Simulation summary

aqueous cleavage of the B-O bond of [B(OH)F2-OSiH3]⁻ (a cluster model of borosilicate glass) by F⁻, 3 further explicit waters, etchant at 1 mol/L, dissociative path
functional: LC-ωPBE-D3(BJ)/SMD//B3LYP-D4
remark: this method missed its lab check; continuum solvation is poor at so high a charge
Gibbs energy of the reactant complex relative to the separated reactants (25 °C): 46.7 kJ/mol
Gibbs energy of the intermediate relative to the separated reactants (with the bond broken and nothing in its place, 25 °C): 138.6 kJ/mol
Gibbs energy of the product complex relative to the separated reactants (25 °C): 52.6 kJ/mol

elementary step H2* → 2H* on Rh(211) with a H precoverage of 15.0 × 10¹⁴ atoms/cm², 1.07 nm² cell
functional: RPBE//rev-vdW-DF2
remark: not checked against measurements; a pose with a barely broken bond is lower; an adsorbed state may be short-lived; only a state on top of the layer, and a chemisorbed one may have been missed; it may split as it lands
reaction energy (each species adsorbed separately): -0.40 eV

Mo(110) with adsorbed MoO2(CH3)I
functional: rev-vdW-DF2
longest C-H bond length within the adsorbate: 1.14 Å
Mo-H bond length within the adsorbate: 2.09 Å
Mo-I bond length within the adsorbate: 2.96 Å
longest Mo-O bond length within the adsorbate: 2.15 Å

amorphous InGaZnO4 surface at a coverage of 6.9 OH per nm², surface Ga atom (bonded to 3 O, and to O of the adsorbate; 1.3 Å below the adsorbate-free surface's top heavy atom) beside intact adsorbed O3, coverage 0.86 per nm²
functional: PBEsol ΔSCF on r²SCAN+rVV10 geometries
remark: its lab check passed, but had no case like this; one small patch, and a learned potential made the glass; the surface is metastable, as it has a lower form; its calibration, in a metal, may not carry over; a bond of the surface opens
core-level Ga 2p3/2 binding energy (from the vacuum level of the adsorbate-free surface, calibrated to one measured line): 1121.94 eV

gaseous Si(OMe)4⁺, doublet, cation of: tetramethoxysilane
functional: ωB97X-D3(BJ)
shortest Si-O distance (center to ligand): 1.583 Å
longest Si-O distance (center to ligand): 1.667 Å
smallest O-Si-O angle: 88 degrees
largest O-Si-O angle: 120 degrees

gaseous Co(PF3)2, name: bis(trifluorophosphine)cobalt
functional: ωB97M-V//ωB97X-D3(BJ)
Co 3d share of the orbital emptied by vertical ionization: 71 %
Co 4s share of the orbital emptied by vertical ionization: 18 %
P 3p share of the orbital emptied by vertical ionization: 6 %
root-mean-square radius of the orbital emptied by vertical ionization: 1.2 Å

amorphous In-Ga-Zn oxide (In:Ga:Zn = 2:2:1), H atom (neighbours Ga at 1.78 Å (which has 5 O), In at 2.02 Å (5 O); nearest O at 2.44 and 2.45 Å) at interstitial H (charge -1; as H on metal; nearest metals Ga at 1.8 Å, In at 2.0 Å, In at 2.7 Å, In at 3.0 Å and Ga at 3.0 Å)
functional: r²SCAN
remark: such values missed their lab check, which had only other elements; a learned potential made the glass; usually not the lowest form at this charge; the sign means little, as η is near 1
quadrupole coupling C_Q of ²H: 0.034 MHz
field-gradient asymmetry η: 0.99

interstitial H near the interfaces of Hf0.5Zr0.5O2 over SiO2 on Si(001), 4.8 Å into the amorphous Hf0.5Zr0.5O2 from interface 2, the first interface of SiO2 with Hf0.5Zr0.5O2, bonded to 1 O at charge +1, bonded to 1 Hf + 2 Zr at charge -1
functional: r²SCAN
remark: one site in one model; shallow levels aren't counted
stable charge across the gap of Si: -1 e